Calculated properties

## Sc$_3$BO$_6$ (Cmc2$_1$)
an optimally tuned hybrid (PBE-based) results
excess of the minimum direct energy gap over E$_g$ as predicted by the optimally tuned hybrid: 0.02 eV
tuned short-range Fock exchange fraction α: 29.5 %
spread of the Wannier function used for tuning: 1.05 Å²

## chalcopyrite ZnGeP2 (I-42d)
an optimally tuned hybrid (PBE-based, with a spin-orbit correction) results
excess of the minimum direct energy gap over E$_g$ as predicted by the optimally tuned hybrid: 0.16 eV

## Ag2HgSiSe2S2 (C2)
an optimally tuned hybrid (PBE-based, with a spin-orbit correction) results
excess of the minimum direct energy gap over E$_g$ as predicted by the optimally tuned hybrid: 0.13 eV

## Ga$_2$Ca$_5$As$_6$ (Pbam)
an optimally tuned hybrid (PBE-based, with a spin-orbit correction) results
excess of the minimum direct energy gap over E$_g$ as predicted by the optimally tuned hybrid: 0.00 eV

## Cd$_2$HgSeS$_2$ (Cmc2$_1$)
an optimally tuned hybrid (PBE-based, with a spin-orbit correction) results
excess of the minimum direct energy gap over E$_g$ as predicted by the optimally tuned hybrid: 0.00 eV

## ZrHfO$_4$ (P2$_1$/c)
an optimally tuned hybrid (PBE-based, with a spin-orbit correction) results
excess of the minimum direct energy gap over E$_g$ as predicted by the optimally tuned hybrid: 0.00 eV

## Ag2TeO3 (P21/c)
an optimally tuned hybrid (PBE-based, with a spin-orbit correction) results
excess of the minimum direct energy gap over E$_g$ as predicted by the optimally tuned hybrid: 0.23 eV

## Ga2SiTe (I-42d)
an optimally tuned hybrid (PBE-based, with a spin-orbit correction) results
excess of the minimum direct energy gap over E$_g$ as predicted by the optimally tuned hybrid: 0.13 eV

## TeO3 (R-3c)
an optimally tuned hybrid (PBE-based, with a spin-orbit correction) results
excess of the minimum direct energy gap over E$_g$ as predicted by the optimally tuned hybrid: 0.01 eV

## Ga$_8$O$_{18}$B$_4$ (Cm)
an optimally tuned hybrid (PBE-based, with a spin-orbit correction) results
excess of the minimum direct energy gap over E$_g$ as predicted by the optimally tuned hybrid: 0.02 eV

## LuAsO4 (I41/amd)
an optimally tuned hybrid (PBE-based, with a spin-orbit correction) results
excess of the minimum direct energy gap over E$_g$ as predicted by the optimally tuned hybrid: 0.00 eV

## Sr(SH)I (P63mc)
an optimally tuned hybrid (PBE-based, with a spin-orbit correction) results
excess of the minimum direct energy gap over E$_g$ as predicted by the optimally tuned hybrid: 0.13 eV